With r2SCAN, we obtain for Sc4GaN2S [P-6m2] a states at the Fermi level of 0.40 per eV per atom.